According to TPSSh, a neutral Ta vacancy in Ta2O5 (Cmcm) (42-atom cell) has a computed energy gap between occupied and unoccupied states of 1.762 eV, a total spin moment ms of the cell of 1 Bohr magnetons and a largest atomic spin magnetic moment of 0.455 Bohr magnetons. At the MS0 level, Ti substituting for Sc in KNa2ScBr6 (R3) (1 in 4) shows a computed energy gap between occupied and unoccupied states of 1.218 eV. According to SCAN0, Sc_Ti in monoclinic TiGaF5 (C2/c) (1 in every 4 substituted) has a computed energy gap between occupied and unoccupied states of 3.027 eV, a total spin moment ms of the cell of 1 Bohr magnetons and a largest atomic spin magnetic moment of 0.488 Bohr magnetons. At the rev-vdW-DF2 level, rhombohedral GeAs2Te4 (R-3m) shows a computed energy gap between occupied and unoccupied states of 0.148 eV. According to HSE12, tetragonal Sc2VO5 (I-4) has a computed energy gap between occupied and unoccupied states of 0.656 eV and a largest atomic spin magnetic moment of 1.025 Bohr magnetons. According to r2SCAN+rVV10, N_P (site 1 of 2) in rhombohedral Ga7P2As3Sb2 (R3m) (25% N substitution) has a computed energy gap between occupied and unoccupied states of 0.000 eV. At the GGA-PBEsol level, Ir_Nb in fergusonite lanthanum niobate (C2/c) (1 in every 4 substituted) shows a computed energy gap between occupied and unoccupied states of 0.000 eV. According to r2SCAN+rVV10, Re_Ta in M-yttrium tantalate (C2/c) (1 in every 4 substituted) has a computed energy gap between occupied and unoccupied states of 1.169 eV. According to B3LYP, Sb_Cd in monoclinic CdZn4SeTe4 (Cm) (1 in every 5 substituted) has a computed energy gap between occupied and unoccupied states of 1.343 eV, a total spin moment ms of the cell of 1 Bohr magnetons and a largest atomic spin magnetic moment of 0.435 Bohr magnetons. At the HSE level, a neutral P-on-Ga antisite (site 1 of 4) in InGa3P3As (Cm) (32-atom cell) shows a computed energy gap between occupied and unoccupied states of 0.820 eV. According to HSE, neutral P_Co in dittmarite-type KH2CoPO5 (40-site supercell) has a computed energy gap between occupied and unoccupied states of 1.006 eV, a total spin moment ms of the cell of 8 Bohr magnetons and a largest atomic spin magnetic moment of 2.685 Bohr magnetons. At the HSE level, K_Ba in orthorhombic BaMgLa2O5 (Immm) (1 in every 5 substituted) (remark: doubtful: the run may have ended in a false, metastable or unconverged electronic or spin state) shows a computed energy gap between occupied and unoccupied states of 0.000 eV.